Calculated properties

Crystal & Space group & Theory & Number of 4p electrons per selenium atom in filled states & Occupied Se 4p band center relative to the Fermi level [eV] \\
\hline
Sc$_3$Sb$_2$Se & Immm, orthorhombic & DFT (r2SCAN) & 4.8 & -4.82 \\